{"compound": "AuSb16F47", "space_group": "P1, #1", "system": "ISPIN = 1", "method": "optB86b-vdW", "formation energy per atom [eV/atom]": -2.32}
{"compound": "Ba8Lu3HfTa4O24", "space_group": "Pm-3m", "method": "r2SCAN", "formation energy per atom [eV/atom]": -3.46}
{"compound": "LaYGaN3", "space_group": "C2/c, #15", "method": "r²SCAN+rVV10", "formation energy per atom [eV/atom]": -1.37}
{"compound": "NbNF", "space_group": "P4/mmm", "method": "r2SCAN", "formation energy per atom [eV/atom]": -2.06}
{"compound": "SiC2", "space_group": "Pna21", "method": "r2SCAN", "formation energy per atom [eV/atom]": 0.23}
{"compound": "Pt4CuAu4Hg3", "space_group": "P3m1, #156", "method": "r2SCAN", "formation energy per atom [eV/atom]": 0.06}
{"compound": "Y8Rh5O8(OH)4Se4S4", "space_group": "P2/m, #10", "method": "r²SCAN+D4", "formation energy per atom [eV/atom]": -2.30}
{"compound": "TmCoGa5", "space_group": "P4/mmm, #123", "method": "r2SCAN", "formation energy per atom [eV/atom]": -0.45}
{"compound": "Sr4Ta2S9", "space_group": "P321", "method": "r2SCAN", "formation energy per atom [eV/atom]": -1.83}
{"compound": "BiCuO2", "space_group": "P2_1/m, #11", "method": "r²SCAN+U", "formation energy per atom [eV/atom]": -1.05}
{"compound": "CsSn15Te15I", "space_group": "P1, #1", "method": "r²SCAN+rVV10", "formation energy per atom [eV/atom]": -0.33}
{"compound": "Ti3TaNi12", "space_group": "Im-3m", "method": "r2SCAN", "formation energy per atom [eV/atom]": -0.38}